Computed values

antifluorite Mg2Pb, uniaxial [001] strain of +3%, laterally clamped by PW91 -> lowest optical phonon at the zone centre (negative if imaginary) 156.9 cm⁻¹
ordered In0.5Sc0.5N (P-4m2, no. 115) by PBEsol -> lowest optical phonon at the zone centre (negative if imaginary) 160.4 cm⁻¹, mean electronic relative permittivity 6.887